Simulation summary

compound & theory & remark & result \\
\hline
single Co adatom at an A step (with a square microfacet) of Cu(111) & transition-state theory on RPBE with r2SCAN+rVV10's prefactor & the same calculation in r2SCAN+rVV10 missed its lab check on barriers & k$_{hop}$,down per path (T = 25 °C) 280 s⁻¹; k$_{hop}$,down per path (T = 100 °C) 28000 s⁻¹; k$_{hop}$,down per path (T = 250 °C) 5.2e+06 s⁻¹; k$_{hop}$,down per path (T = 400 °C) 9.5e+07 s⁻¹ \\
single Au adatom at an A-type step on Au(111) & transition-state theory on PBEsol with r2SCAN+rVV10's prefactor & the same calculation in r2SCAN+rVV10 missed its lab check on barriers & k$_{hop}$,down per path (T = 25 °C) 5.5e+06 s⁻¹; k$_{hop}$,down per path (T = 100 °C) 6.5e+07 s⁻¹; k$_{hop}$,down per path (T = 250 °C) 1.1e+09 s⁻¹; k$_{hop}$,down per path (T = 400 °C) 5.3e+09 s⁻¹ \\
a single Al adatom at a B step (with a triangular microfacet), with Si in every second site of its edge, of Al(111) & transition-state theory on RPBE with r2SCAN+rVV10's prefactor & the same calculation in r2SCAN+rVV10 missed its lab check on barriers; a lower route may have been missed; the added element's arrangement is assumed; only a scale, as the barrier is under 3 kT & k$_{hop}$,down per path (T = 25 °C) 1.4e+12 s⁻¹; k$_{hop}$,down per path (T = 100 °C) 1.6e+12 s⁻¹; k$_{hop}$,down per path (T = 250 °C) 1.9e+12 s⁻¹; k$_{hop}$,down per path (T = 400 °C) 2e+12 s⁻¹ \\
single Mo adatom at a close-packed step on Mo(110) with Sb in every other edge site & transition-state theory on r2SCAN+rVV10 & this method missed its lab check on barriers; the adatom is metastable, as it's lower once it enters or rearranges the surface; the slab's magnetism may be an artefact; the added element's arrangement is assumed & k$_{hop}$,down per path (T = 25 °C) 1.3e-37 s⁻¹; k$_{hop}$,down per path (T = 100 °C) 1.2e-27 s⁻¹; k$_{hop}$,down per path (T = 250 °C) 2.5e-16 s⁻¹; k$_{hop}$,down per path (T = 400 °C) 4.7e-10 s⁻¹ \\
single Rh adatom at a B-type step on Rh(111) with 50% Sn in the edge row, at every other site & transition-state theory on RPBE with PBEsol's prefactor & the same calculation in r2SCAN+rVV10 missed its lab check on barriers; the adatom is metastable, as it's lower once it enters or rearranges the surface; the saddle is unconfirmed; the added element's arrangement is assumed & k$_{hop}$,down per path (T = 25 °C) 61 s⁻¹; k$_{hop}$,down per path (T = 100 °C) 7400 s⁻¹; k$_{hop}$,down per path (T = 250 °C) 1.8e+06 s⁻¹; k$_{hop}$,down per path (T = 400 °C) 3.7e+07 s⁻¹ \\
single Cu adatom at an A step (with a square microfacet) of Ni(111) & transition-state theory on RPBE & the same calculation in r2SCAN+rVV10 missed its lab check on barriers & k$_{hop}$,down per path (T = 25 °C) 110000 s⁻¹; k$_{hop}$,down per path (T = 100 °C) 3e+06 s⁻¹; k$_{hop}$,down per path (T = 250 °C) 1.4e+08 s⁻¹; k$_{hop}$,down per path (T = 400 °C) 1.1e+09 s⁻¹ \\
single Cu adatom at an A step (with a square microfacet) of Ir(111) & transition-state theory on RPBE with r2SCAN+rVV10's prefactor & the same calculation in r2SCAN+rVV10 missed its lab check on barriers; only a scale, as the barrier is under 3 kT & k$_{hop}$,down per path (T = 250 °C) 1.2e+11 s⁻¹; k$_{hop}$,down per path (T = 400 °C) 2.3e+11 s⁻¹ \\
adsorbed Cu monomer at a type-B step (triangular microfacet) on Pt(111) & transition-state theory on PBEsol & the same calculation in r2SCAN+rVV10 missed its lab check on barriers & k$_{hop}$,down per path (T = 25 °C) 17000 s⁻¹; k$_{hop}$,down per path (T = 100 °C) 770000 s⁻¹; k$_{hop}$,down per path (T = 250 °C) 5.9e+07 s⁻¹; k$_{hop}$,down per path (T = 400 °C) 6.5e+08 s⁻¹ \\
single Rh adatom at an A step (with a square microfacet) of Ru(0001) & transition-state theory on PBEsol & the same calculation in r2SCAN+rVV10 missed its lab check on barriers & k$_{hop}$,down per path (T = 25 °C) 0.0013 s⁻¹; k$_{hop}$,down per path (T = 100 °C) 1.6 s⁻¹; k$_{hop}$,down per path (T = 250 °C) 5100 s⁻¹; k$_{hop}$,down per path (T = 400 °C) 450000 s⁻¹ \\
isolated Ag adatom at a close-packed step edge of W(110) & transition-state theory on PBEsol with r2SCAN+rVV10's prefactor & the same calculation in r2SCAN+rVV10 missed its lab check on barriers & k$_{hop}$,down per path (T = 25 °C) 130000 s⁻¹; k$_{hop}$,down per path (T = 100 °C) 2.8e+06 s⁻¹; k$_{hop}$,down per path (T = 250 °C) 9.3e+07 s⁻¹; k$_{hop}$,down per path (T = 400 °C) 6.5e+08 s⁻¹ \\
single Mo adatom at a close-packed step of fcc Co(100) & transition-state theory on r2SCAN+rVV10 with RPBE's prefactor & this method missed its lab check on barriers; the adatom is metastable, as it's lower once it enters or rearranges the surface & k$_{hop}$,down per path (T = 25 °C) 210 s⁻¹; k$_{hop}$,down per path (T = 100 °C) 24000 s⁻¹; k$_{hop}$,down per path (T = 250 °C) 5.3e+06 s⁻¹; k$_{hop}$,down per path (T = 400 °C) 1.1e+08 s⁻¹ \\
single Ru adatom at an A step (with a square microfacet) of Ag(111) & transition-state theory on PBEsol with r2SCAN+rVV10's prefactor & the same calculation in r2SCAN+rVV10 missed its lab check on barriers; the adatom is metastable, as it's lower once it enters or rearranges the surface & k$_{hop}$,down per path (T = 25 °C) 0.073 s⁻¹; k$_{hop}$,down per path (T = 100 °C) 37 s⁻¹; k$_{hop}$,down per path (T = 250 °C) 44000 s⁻¹; k$_{hop}$,down per path (T = 400 °C) 2.2e+06 s⁻¹ \\